Computed values

Q: What does r2SCAN, averaged at 300 K give for SrSiN<sub>2</sub> [P2<sub>1</sub>/c]?
A: The mean hole effective mass m<sub>h</sub>* is 1.23 m0.

Q: What does r2SCAN give for ReUB<sub>2</sub> [Pnma]?
A: The current spin polarisation (positive for majority spin) is 0.0 %, the lowest Drude plasma frequency in any crystal direction is 1.25 eV, the maximum plasma frequency over all directions is 1.74 eV, the resistivity–MFP product is 39.8 10⁻¹⁶ Ω m², the best-axis ρλ product is 30.1 10⁻¹⁶ Ω m² and the highest ρλ among the transport axes is 47.9 10⁻¹⁶ Ω m².

Q: What does r2SCAN give for BeZrB [P6<sub>3</sub>/mmc]?
A: The formation energy is -0.64 eV per atom.

Q: What does r2SCAN+rVV10 give for BeBaF<sub>4</sub> [I4<sub>1</sub>/amd]?
A: The frequency of the softest optical mode at the Brillouin-zone center is 54 cm^-1 and the frequency of the highest optical mode at the Γ point (LO–TO splitting included) is 924 cm^-1.

Task: estimate the r2SCAN result for Nb<sub>4</sub>TaBa<sub>2</sub>O<sub>9</sub> [P4/mmm].
Answer: atomic volume 13.4 Å³/atom

Task: estimate the r2SCAN+D4 result for La<sub>2</sub>GeI<sub>2</sub> [R-3m].
Answer: static dielectric constant 24.8

Task: estimate the HSE06 result for YAs<sub>2</sub>O<sub>4</sub>Cl [P2/c].
Answer: calculated electronic band gap 4.29 eV

Q: What does r2SCAN give for Na5Sn2 [R-3m]?
A: The current spin polarisation (positive for majority spin) is 0.0 %, the lowest Drude plasma frequency in any crystal direction is 2.38 eV, the maximum plasma frequency over all directions is 3.09 eV, the resistivity–MFP product is 35.5 10⁻¹⁶ Ω m², the best-axis ρλ product is 31.1 10⁻¹⁶ Ω m² and the highest ρλ among the transport axes is 49.1 10⁻¹⁶ Ω m².

Task: estimate the r2SCAN+rVV10 with independent particles and HSE06's gap, where absorption reaches 1 per μm result for HfCuKSe<sub>3</sub> [Cmcm] (remark: by direct transitions alone, 0.08 eV above the indirect gap).
Answer: E(α = 1 μm⁻¹) 1.19 eV

Task: estimate the r2SCAN result for KLaHf2O6 [R3].
Answer: magnetic moment per atom 0.00 μB per atom

Q: What does r2SCAN give for GaAuLi [F-43m]?
A: The atomic volume is 18.4 Å³/atom.

Task: estimate the rev-vdW-DF2 result for Al<sub>2</sub>PbI<sub>2</sub>Br<sub>6</sub> [C2/m].
Answer: crystal density 4.13 g/cm³ and ΔE vs. competing phases 34 meV/atom